Compound & Symmetry & System & Method & Remark & Isotropic ²⁹Si hyperfine coupling a [MHz] & Axial ²⁹Si hyperfine coupling b (A∥ = a + 2b) [MHz] \\
\hline
3C-silicon carbide & F$\bar{4}$3m & vacancy-N pair (V$_{Si}$–N$_{C}$), 3C polytype, charge -1, spin 1, about C3v symmetry, nucleus: Si with 4 C at 1.87 to 1.89 Å, 4.64 Å from the atom with the most spin, mean of 3 alike & DD-PBE0 on HSE06 geometries & the isotropic part lacks core polarization & -1.50 & -0.35 \\